First-principles data

Gd2CoSn4 (space group Pnma) by r2SCAN => volume 23.7 Å³ per atom